According to HSE06, rhombohedral Bi$_{3}$SbTe$_{6}$ [R3m, no. 160] has a theoretical E$_{gap}$ of 0.74 eV.
According to HSE06, monoclinic Sn$_{4}$SiS$_{6}$ [Cc, no. 9] has a theoretical E$_{gap}$ of 1.69 eV.
According to r²SCAN, TaVSi4 [P2] has a volume per atom of 13.5 Å³ per atom.
At the r²SCAN level, a (11$\bar{2}$0) slab of trigonal iron cobalt germanide (Fe$_{2}$Co$_{3}$Ge) [P$\bar{3}$m1, no. 164] shows a surface energy of 2.22 J m-2.
At the r²SCAN level, GaAlSb2 [R3m] shows an aa component of the lattice thermal conductivity tensor at room temperature (BTE with r2SCAN force constants) of 42.22 W m-1 K-1, a component of the lattice thermal conductivity tensor along b at room temperature (DFT-r2SCAN, BTE) of 42.22 W m-1 K-1, a κ$_{L}$,c(300 K) from DFT (r2SCAN) + phonon BTE of 38.74 W m-1 K-1, a phonon mean free path at 50% cumulative lattice thermal conductivity at room temperature (BTE, r2SCAN) of 855.8 nm, a Tr(κ$_{L}$)/3 of the isotopically pure material at room temperature (BTE, r2SCAN functional) of 41.97 W m-1 K-1 and a relative weight of four-phonon processes in the scattering of heat-conducting phonons at room temperature (r2SCAN Boltzmann transport) of 16.7 %.
According to r²SCAN, a (221) slab of B2 MnHg has a surface energy of 0.93 J m-2.
At the a search for other structures (r2SCAN+rVV10, from learned potentials' guesses) level, orthorhombic La-Sn-Bi compound La$_{2}$Sn$_{3}$Bi$_{3}$ [Pmmm, no. 47] shows an energy difference E(lowest other structure found) − E(crystal) of -9 meV per atom.
At the r²SCAN level, orthorhombic sodium phosphide (NaP) [P2$_{1}$2$_{1}$2$_{1}$, no. 19] shows a net magnetic moment μ of 0.00 μB/atom.
At the DD-RSH-CAM with spin-orbit coupling level, BaCa2Y6O12 [P-6] shows a theoretical difference between the lowest direct and fundamental band gaps (E$_{dir}$ − E$_{g}$) in DD-RSH-CAM of 0.00 eV.
According to r²SCAN, Sc3Co2Ga9 [Immm] has a maximum local magnetic moment of 0.96 Bohr magnetons, a saturation magnetization of 0.00 T, an absolute spin polarisation at the Fermi level of 0.00 % and a magnetic energy difference ΔE = E$_{other}$ − E$_{FM}$ (lowest-energy other order) of -24 meV per magnetic atom.
According to r²SCAN, tetragonal Ba$_{2}$Zn$_{3}$As$_{2}$O$_{2}$ [I4/mmm, no. 139] has a theoretical lowest direct bandgap of 0.69 eV.
In experiments on AuIn2 (Fm-3m), the density is 10.3 g/cm³. At the r²SCAN level, cubic Au-In compound AuIn$_{2}$ [Fm$\bar{3}$m, no. 225] shows a density of 9.99 g/cm3, a formation energy ΔE$_{cp}$ relative to the most competing phases of -60 meV per atom, an atomisation energy per atom of 3.05 eV per atom and a N(E$_{F}$) of 0.33 per eV per atom.
At the G₀W₀@r2SCAN level, orthorhombic palladium indium germanide (Pd$_{4}$InGe) [Pnma, no. 62] shows a G0W0 electron lifetime at 2 eV of 14.5 fs, an electron λ$_{inel}$ (2 eV, G₀W₀) of 7.7 nm, an electron λ$_{inel}$ (5 eV, G₀W₀) of 2.13 nm, a hot-hole lifetime at 2 eV (G0W0) of 10.6 fs and a hot-hole inelastic mean free path λ$_{h}$ at 2 eV from one-shot GW of 0.9 nm.
According to HSE06, on the structure from r2SCAN, BaCaGa4O8 [Imm2] has a high-frequency dielectric constant (HSE06) of 3.17.
At the r²SCAN level, the (110) surface of Y3CoO6 [Cmc21] shows an ionization potential of 4.32 eV.
At the r2SCAN's bands fitted to HSE06's (with spin-orbit coupling) level, rhombohedral indium tin telluride (InSnTe$_{3}$) [R$\bar{3}$, no. 148] (temperature: 900, bands: hse06, carriers: electrons, doping: 19) shows an E$_{g}$ used (HSE06+SOC) of 0.66 eV.
At the r2SCAN+rVV10 level, orthorhombic yttrium bismuth telluride (Y$_{3}$Bi$_{2}$Te) [Immm, no. 71] shows a net magnetic moment μ of 0.00 μB/atom.
At the r²SCAN level, a (111) slab of brannerite-type ZnV$_{2}$O$_{6}$ shows a surface energy of 0.66 J m-2.
At the HSE06 level, monoclinic ZnNiGe$_{2}$O$_{6}$ [C2/c, no. 15] (remark: without scattering by spins) shows a κ$_{ph}$(300 K) along a from HSE06 Boltzmann transport calculations of 4.92 W m-1 K-1, a κ$_{lat}$ along the b axis at room temperature from the phonon Boltzmann equation in HSE06 of 5.01 W m-1 K-1, a lattice part of the thermal conductivity parallel to c at room temperature (Boltzmann transport theory, HSE06 hybrid DFT) of 7.12 W m-1 K-1, an average isotopically pure lattice thermal conductivity at room temperature (BTE, HSE06) of 6.09 W m-1 K-1 and a lattice thermal conductivity along the most conductive direction at room temperature from the Boltzmann transport equation with HSE06 of 9.00 W m-1 K-1.
According to the Boltzmann equation for a metal (on r2SCAN's electron-phonon coupling, with PBEsol's spin-orbit correction), hexagonal Ba-In-Sn compound BaInSn [P6$_{3}$/mmc, no. 194] has a r2SCAN electron mean free path at room temperature, including any spin-orbit correction of 10.0 nm, a phonon-limited electrical resistivity at room temperature (r2SCAN, including any spin-orbit correction) of 119.44 μΩ·cm, a ρ(300 K) for 8 nm × 8 nm wire (r2SCAN, SOC-corrected where applicable) of 183.6 μΩ·cm, a τ$_{Drude}$ (300 K, r2SCAN, SOC-corrected where applicable) of 16.0 fs, a resistivity anisotropy ρ$_{max}$/ρ$_{min}$ (r2SCAN, with any spin-orbit correction) of 1.01 and a ρ$_{ph}$(300 K) along the best-conducting direction (r2SCAN, SOC-corrected where applicable) of 119.06 μΩ·cm.
According to r²SCAN, the (0001) facet of rhombohedral KZn2BO3Cl2 [R32] has an ionization potential of 6.86 eV.
According to strained cells' levels (r2SCAN, without spin-orbit coupling), cinnabar (HgS) [P3221] has an electron DP constant of 1.8 eV.
According to r²SCAN, orthorhombic scandium rhenium boride (Sc$_{3}$ReB$_{7}$) [Cmcm, no. 63] has a density of 5.81 g/cm3, a formation energy ΔE$_{cp}$ relative to the most competing phases of 19 meV per atom, an atomisation energy per atom of 6.50 eV per atom and a N(E$_{F}$) of 0.19 per eV per atom.
At the r²SCAN level, calcite-type TiBO$_{3}$ [R$\bar{3}$c, no. 167] shows a ΔE$_{f}$ of -2.86 eV per atom.